Computed values

DFT-LDA predicts that WVS2Te2 (space group P-6m2, hexagonal) (non-spin-polarized) (remark: doubtful: it includes the strain energy of another functional's geometry) has an energy relative to the solution obtained from ferromagnetic initial spins of -12.19 meV per V atom.

MEAM (force field) gives AlNi (space group C2/m, monoclinic) (-3% equibiaxial strain in (001)) (remark: doubtful: it relaxed to a cell whose proportions differ from the given one's by over 8%) an E(ε) − E(0) of 21.29 meV per atom and an average in-plane stress (σxx + σyy)/2 (tensile > 0) of -9.098 GPa.

DFT (PBEsol) predicts that W2PdPtNi2 (space group P4mm) has an elastic constant C33 of 347.1 GPa, an elastic constant C44 of 137.8 GPa, a Poisson's ratio νH in the Hill approximation of 0.335, a speed of sound (longitudinal, polycrystalline) of 5.025 km s⁻¹, a transverse elastic wave velocity in the polycrystal of 2.506 km s⁻¹ and a Debye temperature (elastic) of 351.3 K.

r2SCAN meta-GGA gives Ti2Co3Zn (space group P-3m1, trigonal) a density of states within about 0.4 eV of the Fermi energy of 0.763 states/eV per atom.

DFT-LDA gives WPd6Ga (space group P4/mmm) (+2% biaxial strain in the (100) plane, other dimensions held) a density of states within about 0.2 eV of the Fermi energy of 0.753 states/eV per atom.

DFT (PBEsol) gives K2CdSiS4 (space group I-42m, tetragonal) a mass density of 2.628 g/cc, an average nearest-neighbor distance of 2.413 Å, a length of lattice vector a of 5.523 Å, a unit-cell parameter c of 14.38 Å and an average distance from the K site to its 4 nearest neighbors of 3.015 Å.

HSE06+D3(BJ) predicts that C6H4BrNO (space group P21, monoclinic) has a calculated minimum vertical band gap of 2.218 eV.

DD-r2SCANH gives rorisite (CaFCl) (space group P4/nmm) (+2.4% biaxial strain in the (001) plane, other dimensions held) a calculated bandgap energy of 9.4 eV.

HSE12 gives Rh2GeAs (space group Pmc21, orthorhombic) a calculated bandgap energy of 0.0 eV.

r2SCAN meta-GGA gives TiNbSn2As2 (space group P4mm, tetragonal) a mass density of 7.338 g/cc, an average nearest-neighbor distance of 2.685 Å, a length of lattice vector a of 3.833 Å, a unit-cell parameter c of 8.132 Å and an average distance from the Sn site to its 8 nearest neighbors of 2.849 Å.

r2SCAN+rVV10 predicts that VSn2S3Te2Se (space group Cm, monoclinic) (remark: doubtful: it includes the strain energy of another functional's geometry) has an enthalpy of formation of -0.5 eV/atom.

DFT (PBEsol) gives Fe4C2AsSe (space group P-6m2, hexagonal) a mean atomic volume of 11 A^3/atom.

r2SCAN meta-GGA predicts that TaRhCu4 (space group F-43m, cubic) has a density of states within about 0.2 eV of the Fermi energy of 0.287 states/eV per atom, a Hill shear modulus of 88.37 GPa, a VRH Young's modulus of 233.4 GPa, an elastic constant C11 of 354.6 GPa, an elastic constant C12 of 147.6 GPa and an elastic constant C44 of 79.50 GPa.

DFT (PBEsol) predicts that HfFe4Co (space group F-43m, cubic) (remark: without LO-TO splitting) has a top zone-centre optical mode of 403 cm⁻¹.

HSE06 hybrid DFT gives Y6Co4AgAu (space group I4/mmm, tetragonal) a density of states within about 0.4 eV of the Fermi energy of 0.496 states/eV per atom, a near-EF spin polarization of 19.12 % and a largest on-site spin moment of 1.700 μB.

optB86b-vdW gives Pt2Mo-type VNi2 (+2.4% equibiaxial strain in (001)) a calculated bandgap energy of 0.0 eV.